Computed values

tetragonal Y$_2$BiO$_2$ [I4/mmm], sulfur dopant on an oxygen site, 1 of 10 replaced
functional: HSE03
N(E) within ~0.4 eV of E$_F$: 0.121 states/eV per atom

tetragonal Co$_2$Ni$_3$(001) slab [I4/mmm], 17.5 Å slab
functional: GGA-PBEsol
N(E) within ~0.2 eV of E$_F$: 1.120 states/eV per atom
spin polarization near the Fermi level: -71.88 %
maximum local spin moment: 1.705 μB

tetragonal ScSbO$_4$ [I4$_1$md], neutral scandium on the antimony site, supercell of 24 atoms
functional: GGA-PBEsol
remark: doubtful: the moment doesn't fit the electron count, so bands are partly filled on this k-mesh
total magnetic moment per cell: 1.716 μB
maximum local spin moment: 0.374 μB

monoclinic Zr$_5$Cu$_2$Al [C2/m]
functional: r2SCAN meta-GGA
N(E) within ~0.4 eV of E$_F$: 0.818 states/eV per atom

cubic ZrMnRh$_2$(110) slab [Fm$\bar{3}$m], 8.9 Å slab
functional: r2SCAN meta-GGA
remark: doubtful: it includes the strain energy of another functional's geometry
E$_{surf}$: 1.88 J m-2

monoclinic Cd$_2$HgAsI$_3$ [Pm], copper dopant on a cadmium site (site 2 of 2), 1 of 8 replaced
functional: HSE06 hybrid DFT
theoretical maximum bandgap in the neighbourhood of the Fermi energy: 1.110 eV
theoretical highest occupied to lowest unoccupied eigenvalue gap: 0.000 eV

HfNb5C4 [P-1], neutral Hf-on-Nb antisite (site 1 of 3), 30-atom cell, from the pure elements
functional: r2SCAN meta-GGA
formation energy E$_f$: -0.29 eV

orthorhombic La$_2$Ru$_2$Al(100) slab [Immm], 6.0 Å slab
functional: r2SCAN meta-GGA
average nearest-neighbor distance: 2.585 Å
film thickness (nucleus to nucleus): 4.641 Å
shortest interatomic distance: 2.433 Å

monoclinic La$_4$CoCl$_5$ [C2/m], neutral interstitial chlorine, supercell of 30 atoms
functional: HSE06 hybrid DFT
theoretical maximum bandgap in the neighbourhood of the Fermi energy: 0.439 eV
theoretical highest occupied to lowest unoccupied eigenvalue gap: 0.000 eV

tetragonal AgCu$_2$PSe$_4$ [I$\bar{4}$2m]
functional: SevenNet-l3i5 (machine-learned potential)
heat of formation: -0.14 eV/atom

hexagonal Au$_4$Ag$_7$ [P$\bar{6}$m2], cadmium dopant on a gold site (11-fold site), 1 of 16 replaced
functional: r2SCAN meta-GGA
substitutional energy: -0.03 eV

LiSrAs [Pnma], (010) surface, 9.0 Å film
functional: BEEF-vdW
theoretical lowest direct band-gap energy E$_{dir}$: 0.945 eV

Ba3SiCl2 [Immm], (100) surface, 9.4 Å film
functional: HSEsol
remark: doubtful: it includes the strain energy of another functional's geometry
E$_{surf}$: 0.54 J m-2

rhombohedral Y$_8$SnSb$_3$Te$_4$ [R$\bar{3}$m]
functional: r2SCAN meta-GGA
N(E) within ~0.4 eV of E$_F$: 0.333 states/eV per atom

trigonal IrAg$_2$CuAl$_4$(11$\bar{2}$0) slab [P3m1], 6.3 Å slab
functional: GGA-PBEsol
remark: doubtful: the cells may differ in a second way, such as a distortion that only some of them made, so their differences needn't come from the stated change
E$_{surf}$: 1.42 J m-2

tetragonal Ca$_8$Bi$_5$S [I$\bar{4}$], indium dopant on a bismuth site (site 1 of 2), 1 of 10 replaced
functional: vdW-DF3-opt2
remark: doubtful: it includes the strain energy of another functional's geometry
substitutional energy: 1.48 eV

orthorhombic IrIn$_2$O$_6$ [Pnnm], neutral oxygen-site vacancy (next to 1 Ir), supercell of 36 atoms
functional: GGA-PBEsol
N(E) within ~0.4 eV of E$_F$: 0.556 states/eV per atom

cubic ordered Hf$_{0.5}$Ti$_{0.5}$Zn [Fm$\bar{3}$m], neutral hafnium-site vacancy, 32-atom simulation cell, with respect to the elemental phases
functional: MACE-MPA-0 (machine-learned potential)
formation energy E$_f$: 1.36 eV

orthorhombic MnSbSe$_2$Br(010) slab [Pnma], 7.9 Å slab
functional: DFT-LDA
remark: not the ground state
electron affinity: 4.57 eV

monoclinic InSbTe$_2$ [P2$_1$/m], 2D form, 1 monolayer
functional: DFT-LDA
workfunction: 4.32 eV

monoclinic ZrPt$_2$Se$_5$Te [Cm], 2D form, 1 monolayer
functional: TASK
remark: doubtful
electron affinity: 4.16 eV

tetragonal PdAuIn$_2$ [P4/mmm]
functional: HSE06 hybrid DFT
N(E) within ~0.2 eV of E$_F$: 0.212 states/eV per atom
average band velocity magnitude at E$_F$: 12.32 10⁵ m/s

TiPt4Pd3Si8 [Pm]
functional: LAK
N(E) within ~0.4 eV of E$_F$: 0.346 states/eV per atom

orthorhombic CoFeNiO$_4$ [Imma], neutral nickel-site vacancy, 28-atom simulation cell, with respect to the elemental phases
functional: GGA-PBEsol
remark: doubtful
formation energy E$_f$: 1.59 eV

Ta2W4Mo [Cm], neutral Ta-on-W antisite (site 1 of 4), 28-atom cell
functional: HSE06 hybrid DFT
N(E) within ~0.4 eV of E$_F$: 0.387 states/eV per atom

trigonal Cd$_2$Hg$_3$ZnS$_6$ [P3m1], arsenic dopant on a sulfur site (site 5 of 6), 1 of 24 replaced
functional: DFT-LDA
remark: doubtful: the moment doesn't fit the electron count, so bands are partly filled on this k-mesh
theoretical highest occupied to lowest unoccupied eigenvalue gap: 0.000 eV

AuCu3-type YbTl$_3$(111) slab, 10.9 Å slab
functional: HSE06 hybrid DFT
remark: 4f levels left out
theoretical energy gap: 0.00 eV

tetragonal Ti$_2$WIn [P4/mmm], neutral titanium-site vacancy, supercell of 32 atoms
functional: HSE12
N(E) within ~0.4 eV of E$_F$: 0.397 states/eV per atom

Li2SrSnSe4 [I-42m], (100) surface, 7.0 Å film
functional: GGA-PBEsol
valence band maximum below the vacuum level: 6.36 eV

IrSF [R3m], Se substituting for S, 1 in 16
functional: DFT-LDA
remark: doubtful: it includes the strain energy of another functional's geometry
substitutional energy: 0.58 eV

rhombohedral PdNiF$_6$ [R$\bar{3}$]
functional: r²SCAN+rVV10
theoretical energy gap: 1.44 eV

rhombohedral FeCo$_2$Ni(11$\bar{2}$0) slab [R3m], 4.9 Å slab
functional: GGA-PBEsol
N(E) within ~0.2 eV of E$_F$: 1.130 states/eV per atom
spin polarization near the Fermi level: -67.75 %
maximum local spin moment: 2.947 μB